First-principles data

Within r2SCAN, In2AlGaO6 [R3, #146] is found to have an energy of mixing from InAlO3 and InGaO3 in the R32 structure of -1.296 meV/atom.
Within MACE-MPA-0 (machine-learned potential), In4AlGa3O12 [R3, #146] (remark: doubtful: the cell and its end members may not have kept one structure) is found to have an energy of mixing from InAlO3 and InGaO3 in the R32 structure of 0.557 meV/atom.